According to DFT-PBE, orthorhombic Zr2CoAg (space group No. 38) (biaxially strained by -0.5% in the (010) plane) has a density of states N(E) averaged over approximately E<sub>F</sub> ± 0.2 eV of 0.882 states/eV per atom, an average v<sub>F</sub> of 2.158 10⁵ m/s, a ΔE vs. the undeformed cell of 0.522 meV per atom and an average in-plane stress (tensile positive) of -0.697 GPa.
According to DFT-PBE, PSc (space group Fm-3m, cubic) (in the unit cell of ScAs) has a density of states N(E) averaged over approximately E<sub>F</sub> ± 0.2 eV of 0.124 states/eV per atom.